Computed values

The (01-18) surface of Zr3NbCo8 [R3m] was studied in DFT-r2SCAN, where its surface energy σ equals 2.47 J/m^2.